Computed values

the (10-10) trigonal Co2AuCuSn4 surface (P-3m1) (thickness t = 10.5 Å) was studied in TM, where its density of states within about 0.2 eV of the Fermi level equals 0.731 states/eV per atom.